Ba2Sc2S5 (space group Ima2) / BLYP (remark: doubtful: it includes the strain energy of another functional's geometry) / formation energy from the elements -2.3 eV/atom
cubic PtCo$_3$Al$_4$ (space group Im$\bar{3}$m) / MACE-MPA-0 (machine-learned potential) (remark: without LO-TO splitting) / highest optical phonon frequency at Γ 373 cm^-1
CoNi4 (space group Immm), on the lattice of RuNi4 / vdW-DF2 / calculated E$_{gap}$ 0.0 eV
tetragonal Ni$_3$Cd (space group I4/mmm) / OFR2 / formation energy from the elements 0.1 eV/atom
rhombohedral CsTmO$_2$ (space group R$\bar{3}$m) / r2SCAN / highest spin moment of any atom 1.894 μ_B
Sr3Ga3Ge2NbO14 (space group P321) / r2SCAN (remark: doubtful) / hole conductivity effective mass (directional harmonic mean) 3.277 m0
monoclinic BePb$_2$SnTe$_4$ (space group P2/m) / r2SCAN / mass density 7.211 g/cm3 / average nearest-neighbor distance 2.948 Å / length of lattice vector a 7.519 Å / lattice parameter b 4.420 Å / cell length c 7.693 Å / β (conventional cell) 108.6 degrees
cubic BaNbF6 (space group Fm-3m) / PET-MAD-S 1.6 (machine-learned potential) (remark: without LO-TO splitting) / highest optical phonon frequency at Γ 620 cm^-1
tetragonal Ba$_2$WCuO$_6$ (space group I4/mmm), (001) in-plane biaxial strain of +1% / PBEsol / electronic density of states near the Fermi level (within about 0.2 eV) 0.201 states/eV per atom / spin polarisation near the Fermi level -58.89 % / highest spin moment of any atom 0.598 μ_B / ΔE vs. the undeformed cell 1.008 meV atom⁻¹ / average in-plane stress (tensile positive) 0.370 GPa
triclinic rubrene (C42H28) (space group P-1) / r2SCAN+rVV10 (remark: doubtful) / hole conductivity effective mass (directional harmonic mean) 2.356 m0
hexagonal MoNi$_7$ (space group P$\bar{6}$m2), biaxially strained by +1% in the (0001) plane, cell otherwise fixed / HSE12s / electronic density of states near the Fermi level (within about 0.2 eV) 0.603 states/eV per atom / ΔE vs. the undeformed cell 3.556 meV atom⁻¹ / average in-plane stress (tensile positive) 4.994 GPa
rhombohedral GaAl$_3$BN$_5$ (space group R3m) / TASK / effective mass of electrons 0.39 m0
Mg2AgF5 (space group Cmcm) / PET-MAD-S 1.6 (machine-learned potential) / volume 12 Å³ per atom
rhombohedral CdGaSbS (space group R3m) / WC (remark: doubtful: the gap is so narrow that the bands may be crossed or inverted) / calculated E$_{gap}$ 0.1 eV
hexagonal VSn (space group P6/mmm), (10$\bar{1}$0) in-plane biaxial strain of +1% / PBEsol+DMFT / calculated E$_{gap}$ 0.0 eV
orthorhombic carbon monoxide (CO) (space group Pnma), pressure: 0.5 GPa / HSE06+D3 / length of lattice vector a 7.416 Å / lattice parameter b 5.580 Å / cell length c 3.814 Å / mass density 1.179 g/cm3 / average nearest-neighbor distance 1.131 Å [measured: CO (solid) at ambient pressure: density = 0.929 g/cm³]
monoclinic Cu$_2$MnSiS$_3$Se (space group Cm), lattice parameters set to Cu$_2$CdSiS$_3$Se values / PBEsol / polycrystalline shear modulus in the Voigt-Reuss-Hill approximation 28.59 GPa / Young's modulus E in the Hill approximation 75.09 GPa / highest spin moment of any atom 4.077 μ_B / Voigt-Reuss-Hill Poisson ratio ν$_{VRH}$ 0.313 / longitudinal sound speed in the polycrystalline material 5.065 km s⁻¹ / transverse elastic wave velocity in the polycrystal 2.642 km s⁻¹
trigonal Ag$_3$LaAs$_2$ (space group P$\bar{3}$m1) / PBEsol / C$_{44}$ 28.29 GPa / Voigt-Reuss-Hill Poisson ratio ν$_{VRH}$ 0.362 / longitudinal sound speed in the polycrystalline material 3.889 km s⁻¹ / transverse elastic wave velocity in the polycrystal 1.806 km s⁻¹ / Debye characteristic temperature from elastic data 222.8 K
monoclinic Rb$_2$LaYO$_4$ (space group P2/m) / r2SCAN / hole conductivity effective mass (directional harmonic mean) 1.147 m0 / median energy of optical transitions 9.391 eV
TiAl3-type Pd3In (space group I4/mmm) / HSE06 / electronic density of states near the Fermi level (within about 0.2 eV) 0.272 states/eV per atom / mean Fermi speed 9.492 10⁵ m/s / polycrystalline shear modulus in the Voigt-Reuss-Hill approximation 46.47 GPa / Young's modulus E in the Hill approximation 126.6 GPa / C$_{11}$ 203.5 GPa / C$_{12}$ 108.8 GPa
trigonal InGa$_3$N$_3$Sb (space group P3m1) / PBEsol / formation energy from the elements -0.1 eV/atom
orthorhombic PtCuF$_4$ (space group Immm) / SevenNet-0 (machine-learned potential) / volume 14 Å³ per atom
C6H14AgN4O12 (space group P-1) / BEEF-vdW / calculated E$_{gap}$ 0.0 eV
cubic TiFe$_4$Ir (space group F$\bar{4}$3m), parallel spins / TM / calculated E$_{gap}$ 0.0 eV